First-principles data

| crystal | space group | system | theory | result |
|---|---|---|---|---|
| NiV5 | Cmmm | at 4.5 GPa | PBEsol | DOS within ~0.2 eV of EF 1.179 states/eV per atom |
| CrNi4 | I4/m | - | TM | DOS within ~0.2 eV of EF 1.260 states/eV per atom |
| Pd3NbMg2 | P4/mmm | - | r2SCAN+SOC | DOS within ~0.2 eV of EF 0.418 states/eV per atom |
| Zn2Cu2LaMg | P-3m1 | on the lattice of MgLaAu2Zn2 | PBEsol | DOS within ~0.2 eV of EF 0.679 states/eV per atom |
| V3HfP2 | I4mm | - | r2SCAN+SOC | DOS within ~0.2 eV of EF 0.717 states/eV per atom |
| Nb3Se2Te4 | P3m1 | at 1 GPa | HSE06 | DOS within ~0.2 eV of EF 0.813 states/eV per atom |
| RhIrBaO6 | P312 | - | PBEsol | DOS within ~0.2 eV of EF 0.661 states/eV per atom; G_VRH 33.23 GPa; Hill-averaged Young's modulus 89.16 GPa; C11 201.9 GPa; C12 128.2 GPa; C13 51.55 GPa |
| Al4AsBi3 | R3m | - | r2SCAN+SOC | DOS within ~0.2 eV of EF 0.019 states/eV per atom |